First-principles data

LuPd5Al4 (P4/mmm)
functional: DFT-PBEsol
minimum optical phonon frequency ω_min at the Γ point (imaginary modes negative): 55.66 1/cm

tetragonal Ti3MoRu2 (P4/mmm)
functional: DFT (r2SCAN)
volume: 14.9 Å3/atom

In4SiS3 (Pmmm)
functional: HISS+SOC
remark: doubtful: it includes the strain energy of another functional's geometry
energy relative to the I4/mmm ordering: 3.974 meV per atom

rhombohedral Ca4HgPb2 (R-3m)
functional: MS2
calculated band gap: 0.00 eV

C4H6Cl10Si4 (P-1)
functional: PET-OMAD-S+D3(BJ) (machine-learned potential)
minimum optical phonon frequency ω_min at the Γ point (imaginary modes negative): 50.49 1/cm

Mn4VFeTi2N2 (I4/mmm)
functional: DFT (r2SCAN)
remark: doubtful
mean density of states in a window of roughly ±0.2 eV centred on E_F: 0.587 states/eV per atom
spin polarization near E_F: -4.14 %
largest on-site spin moment: 2.782 μB

monoclinic Pb7SnS6Se2 (P2/m), +3% biaxial strain in the (100) plane, other dimensions held
functional: DFT (r2SCAN)
ΔE vs. the undeformed cell: 18.99 meV per atom
direction-averaged in-plane stress σ_ip (positive for tension): 3.536 GPa

tetragonal Zr4N2O5 (I4cm), -2% biaxial strain in the (110) plane
functional: DFT-PBEsol
ΔE vs. the undeformed cell: 12.00 meV per atom
direction-averaged in-plane stress σ_ip (positive for tension): -8.337 GPa